DFT results

Within HSE06, N on O's site in rutile SnO2 (P42/mnm) (charge +1, spin 1, about Cs symmetry, nucleus: Sn with 6 O at 2.05 to 2.10 Å, 4.83 Å from the atom with the most spin) (remark: this charge is never the stable one; the isotropic part lacks core polarization) is found to have a smallest-magnitude ¹¹⁹Sn A-tensor principal component of 18.6 MHz, a ¹¹⁹Sn HFC tensor principal value (second largest in magnitude) of 20.0 MHz and an A(¹¹⁹Sn) principal value (largest in magnitude) of 20.1 MHz.